Calculated properties

We ran HSE06 on interstitial O near the orthorhombic Hf<sub>0.5</sub>Zr<sub>0.5</sub>O<sub>2</sub>(100)/amorphous SiO<sub>2</sub> interface (1.3 Å into amorphous SiO<sub>2</sub> from interface 1, bonded to 1 O + 1 Si at charge 0 and to 1 Hf + 1 Si at charge -2) (remark: one site in one model; this method missed its lab check) and found that its isotropic O-17 hyperfine coupling of the atom with the most spin (charge state -1) is -43.2 MHz.